Calculations on Cr4ZrSe8 in P-3m1 with GGA-PBEsol yield an a-axis lattice constant of 7.095 Å, a lattice constant c of 5.793 Å, a theoretical density of 6.121 g/cm³, a mean nearest-neighbor separation of 2.513 Å, a shortest Zr–X distance (X in the first shell) of 2.675 Å and a maximum first-shell bond length around zirconium of 2.896 Å. Calculations on MoO3-II in P21/m with r2SCAN+rVV10 yield a strong-absorption onset (α = 10 μm⁻¹) of 3.391 eV, a reflectance R at λ = 589 nm of 20.49 %, a n at 589 nm of 2.654, an optical constant k at λ = 589 nm of 0.000, a n at 193 nm of 1.594 and an optical constant k at λ = 193 nm of 1.304. Measurements on MoO3 (Pnma) find a refractive index of 2.3. Calculations on Co5Zr4Mg in P4/mmm, No. 123 with GGA-PBEsol yield a theoretical density of 7.479 g/cm³, a mean nearest-neighbor separation of 2.677 Å, an a-axis lattice constant of 3.135 Å, a lattice constant c of 15.45 Å and an average Zr-site bond length (8 nearest neighbors) of 2.695 Å. With HSE06 hybrid DFT, we obtain for BeCd4S5 in I-4 (+1.5% biaxial strain in the (001) plane) a cell volume per atom of 23.0 Å³ per atom.